Compound, Space group, Case, Functional, Remark, Result
wurtzite GaN, P63mc, "calcium-cadmium pair (Ca_Ga–Cd_Ga), charge +1, spin 3/2, about C1 symmetry, nucleus: Ga with 4 N at 1.91 to 1.94 Å, 5.45 Å from the atom with the most spin", r²SCAN on HSE06 geometries, a state with opposed spins is lower; the ground state is unsure; the isotropic part lacks core polarization; in a test radical the isotropic part was over 25% off the all-electron value, "⁶⁹Ga isotropic hyperfine coupling -32.4 MHz; b(⁶⁹Ga) (axial hf term, A∥ = a + 2b) -0.43 MHz"
Ge-I, -, "arsenic-arsenic pair (As_Ge–As_Ge), lowest-energy configuration for each charge state", DFT-r2SCAN, -, lowest eigenvalue of the elastic dipole tensor in charge state 0 (positive for lattice expansion) 0.7 eV; second-largest principal component of the elastic dipole tensor for charge state 0 (positive if the defect expands the lattice) 0.7 eV; maximum eigenvalue of the elastic dipole tensor P_ij for q = 0 (positive = expansive) 7.3 eV
bixbyite In2O3, Ia-3, "selenium atom occupying an oxygen lattice site (Se_O), spin state with total moment 1 μB for defect charge +3 and 0 μB for defect charge +2, metastable form of the defect at charge +2", HISS, it has rearranged away from the named sites; one charge is never the lowest (negative U); such values missed their lab check, "vertical transition energy for radiative electron capture, initial charge state +3 0.63 eV; vertical optical ionization energy, electron to the conduction band, initial charge state +2 3.26 eV"
Ru(0001)-(2×2) with 0.25 ML of O in hcp sites, -, "C atom (bonded to F, and to 3 Ru of the surface) of intact adsorbed CF, areal coverage of 0.99 per square nanometer", RPBE ΔSCF on r²SCAN+rVV10 geometries, "its lab check passed, but had no case like this; at best metastable, as a reacted form is lower", BE(C 1s) relative to the Fermi edge with single-line experimental calibration 284.97 eV
Si–O bond cleavage in SiF3-OGa(OH)2(H2O) (gallium silicate cluster model) by OH⁻ in aqueous solution, -, "1 M etchant, 3 more waters treated explicitly, associative channel", PBE0-D3(BJ)/SMD//B3LYP-D4, "this method missed its lab check; the change with temperature is unreliable; the vibrations don't confirm a saddle; the metal has fewer neighbors than in many solids, so may react far more easily than its film; the metal may hold too few waters; forms with a further bridge, which can be much lower, were left out", base-10 logarithm of the per-bond Eyring rate in s⁻¹ at 80 °C and an etchant concentration of 1 mol L⁻¹ 8.2
NbB2, P6/mmm, "interstitial oxygen atom (O_i), O at its preferred site, with 2 B in its coordination shell", DFT-r2SCAN, "the real crystal is probably full of vacancies, unlike this ideal one", smallest ħω of the three localized O modes in a rigid host lattice 67 meV; intermediate ħω of the three localized O modes in a rigid host lattice 80 meV; highest O vibrational frequency ħω in the rigid-lattice approximation 111 meV
amorphous In-Ga-Zn-O (In:Ga:Zn = 5:1:6), -, "Ga atom (bonded to 4 O; 3.90 Å from the defect) at an O vacancy holding one H (charge +1; as H on metal; the missing O was bonded to 2 In and 2 Zn; nearest metals Zn at 2.0 Å, In at 2.1 Å, In at 2.1 Å, Ga at 3.7 Å and Ga at 3.7 Å)", DFT-r2SCAN, such values missed their lab check; a learned potential made the glass; includes a lasting rearrangement of the glass, NQCC C_Q for Ga-71 -14.1 MHz; quadrupolar asymmetry parameter η_Q 0.70
Mo, Im-3m, "cleavage through a sheet of Pd on Mo sites in the (100) plane, palladium sheet concentration 2.52/nm², equivalent to 1 in every 4 primitive planar cells, neutral supercell, split at an interlayer distance of 1.58 Å and then relaxed, Pd on the exposed face", DFT-r2SCAN, r2SCAN probably overstates the clean faces' magnetism, Bader charge on Pd -0.74 e; d_min(Pd-Mo) 2.682 Å; height h_Pd above the highest host surface atom 0.08 Å